Simulation summary

a collision-limit estimate on r2SCAN-D4//PBE0-D3(BJ) gives the gas-phase reaction Ti(OSiMe3)4 → Ti(OSiMe3)3 + OSiMe3 (remark: not checked against measurements) a log₁₀ of the upper-bound high-pressure-limit rate coefficient in s⁻¹ at 200 °C of -31.7, a log₁₀ of the upper-bound high-pressure-limit rate coefficient in s⁻¹ at 300 °C of -22.2 and a log₁₀ of the upper-bound high-pressure-limit rate coefficient in s⁻¹ at 400 °C of -15.5. LAK on r2SCAN geometries gives an O atom (bonded to 1 In and 2 Ga; 3.74 Å from the defect) at an O vacancy (charge +2; the missing O was bonded to 1 In and 2 Ga; nearest metals Ga at 2.0 Å, In at 2.4 Å, Ga at 2.6 Å, Zn at 2.6 Å and In at 3.2 Å) in amorphous phase of In-Ga-Zn-O with 1:2:1 cation stoichiometry (remark: such values missed their lab check; a learned potential made the glass; includes a lasting rearrangement of the glass) a C_Q (e²qQ/h) of ¹⁷O of 5.60 MHz. r²SCAN predicts that the H_i-O_i associate in zinc-blende Si0.5Ge0.5 (an ordered alloy, charge +1, C1 symmetry, local vibrational mode: the highest of 5 found about its light atoms, mainly a stretch of O-H) (remark: further local modes may be missing) has a change in harmonic wavenumber upon deuteration at the defect's H site of -928.4 1/cm, a H/D wavenumber ratio in the harmonic approximation on deuteration of the defect of 1.373 and a change in harmonic vibrational frequency upon ¹⁸O labeling of the ¹⁶O atom of the defect of -11.3 1/cm. RPBE + defect scattering theory predicts that the point defect Vac_Ir in Al3Ir in P6_3/mmc, #194 (remark: not checked against measurements; the lattice has imaginary phonons in one or more functionals) has an average residual resistivity per at.% over crystal directions, dilute limit of 33.2 μΩ cm per at.%. r2SCAN ΔSCF predicts that the point defect N_O in disilicon dinitride oxide in Cmc2_1, #36 (charge -1, atom: Si with 4 N at 1.62 to 1.77 Å, 1.6 Å from the defect) (remark: such values missed their lab check; the frozen core may make Si's shifts 10 to 20% too large) has a Si 2p binding energy shift with respect to the pristine bulk of -1.94 eV, an initial-state Si 2p binding-energy shift with respect to the pristine crystal of -1.78 eV and a core-hole screening component of the silicon 2p XPS chemical shift vs. the defect-free crystal of -0.16 eV. DD-RSH-CAM predicts that the point defect As_O in magnesia (remark: a further charge may be stable; this method missed its lab check) has a highest stable charge state of 5 e and a q_min (lowest stable charge state) of -1 e. r²SCAN predicts that amorphous indium silicon oxide with In:Si = 5:1 (remark: a learned potential made the glass; not checked against measurements) has a mean In Bader charge of 1.96 e, a mean Si Bader charge of 3.31 e and a mean O Bader charge of -1.38 e. HSE predicts that the nitrogen-on-oxygen substitutional defect in InGaZnO4 (amorphous, low density, 5.24 g/cm³) (in place of an O atom that had two Ga neighbors at 1.82 and 1.89 Å and one Zn neighbor at 2.03 Å) (remark: a learned potential made the glass; not checked against measurements, and a related check on crystals missed; the RPA puts such levels lower in energy; one site in one model) has a transition level ε(+/−) measured down from the CBM of 1.16 eV.